Simulation summary

According to DFT (r2SCAN), TaZnGe2 in P4/nmm has a volume of 16.1 Å³/atom.

According to PET-OMAD-S (machine-learned potential), Ga2AlAsSb2 in No. 44 has a volume of 26.6 Å³/atom.